Crystal & Symmetry & Method & Magnetization M [μB per atom] \\
\hline
Ni$_4$TiSc$_3$ & P4/mmm, no. 123 & r²SCAN & 0.00 \\
ZrTi2O & Cc & r²SCAN & 0.00 \\
MgCdO2 & Pmc21 & HSE06 & 0.00 \\
Pt$_2$Y$_2$O$_7$ & Fd$\bar{3}$m, no. 227 & r²SCAN & 0.00 \\